DFT results

crystal; method; interface energy per unit area [J m⁻²]
ZrGe2 in contact with Ge(110); r²SCAN; 1.13